First-principles data

half-Heusler TaRhSn, +1.5% isotropic strain within the (001) plane; N12; elastic strain energy: 6.829 meV per atom; average in-plane normal stress (+ tensile, − compressive): 3.927 GPa
Hg4ZnSe2Te3 (space group Imm2), +3% shear strain between [001] and [010]; GGA-PBEsol; elastic strain energy: 1.877 meV per atom; σ_shear: 0.650 GPa
tetragonal Sr4SnTe5 (space group I4/mmm), under uniaxial strain of -1.5% in the [001] direction; SG4; elastic strain energy: 2.458 meV per atom; uniaxial normal stress (compression negative): -1.504 GPa
cassiterite (SnO2), +1.5% isotropic strain within the (100) plane; GGA-PBEsol; elastic strain energy: 4.167 meV per atom; average in-plane normal stress (+ tensile, − compressive): 3.779 GPa
rhombohedral AlN (space group R3m), under uniaxial strain of +1.6% in the [0001] direction; PBEsol+D3(BJ); elastic strain energy: 3.252 meV per atom; uniaxial normal stress (compression negative): 6.312 GPa
monoclinic HfZrS4 (space group C2/m), under uniaxial strain of -3% in the [010] direction; rev-vdW-DF2; elastic strain energy: 8.867 meV per atom; uniaxial normal stress (compression negative): -4.162 GPa
AlVO4 (space group F-43m), +2% biaxial strain in the (001) plane; LDA; elastic strain energy: 3.541 meV per atom; average in-plane normal stress (+ tensile, − compressive): 1.384 GPa
tetragonal Cu2HgSnS4 (space group I-42m), -2.4% [100] uniaxial strain, lateral dimensions fixed; GGA-PBEsol; elastic strain energy: 3.628 meV per atom; uniaxial normal stress (compression negative): -2.351 GPa
trigonal Mg2Hg2Se3Te (space group P3m1), -1% isotropic strain within the (0001) plane; r²SCAN; elastic strain energy: 1.452 meV per atom; average in-plane normal stress (+ tensile, − compressive): -0.791 GPa
trigonal Sc2O2Se (space group P-3m1), under uniaxial strain of -3% in the [0001] direction; rVV10; elastic strain energy: 7.464 meV per atom; uniaxial normal stress (compression negative): -5.346 GPa
rhombohedral Zr2CO (space group R-3m), under uniaxial strain of -0.5% in the [0001] direction; SevenNet-0 (machine-learned potential); elastic strain energy: 0.186 meV per atom; uniaxial normal stress (compression negative): -0.910 GPa
tetragonal Sr2CaGaN3 (space group P4/mmm), under +5.4% shear between [110] and [001]; PET-OMat-S (machine-learned potential); elastic strain energy: 5.870 meV per atom; σ_shear: 1.806 GPa
rhombohedral GeC (space group R-3m), -1.5% isotropic strain within the (10-10) plane; WC; elastic strain energy: 8.469 meV per atom; average in-plane normal stress (+ tensile, − compressive): -6.794 GPa
full-Heusler TaFe2Al (space group Fm-3m), +2.4% isotropic strain within the (110) plane; r²SCAN; elastic strain energy: 21.28 meV per atom; average in-plane normal stress (+ tensile, − compressive): 10.86 GPa
o-HfO2 (space group Pca21), under uniaxial strain of -4.5% in the [001] direction; PET-MAD-S 1.6 (machine-learned potential); elastic strain energy: 25.81 meV per atom; uniaxial normal stress (compression negative): -15.72 GPa
trigonal Mg3Sb2, under uniaxial strain of +1.5% in the [0001] direction; GGA-PBEsol; elastic strain energy: 1.278 meV per atom; uniaxial normal stress (compression negative): 1.067 GPa